Simulation summary

Within LDA, Pb5S4Te (P3m1, trigonal) (remark: doubtful) is found to have an electron effective mass m* of 0.39 m₀.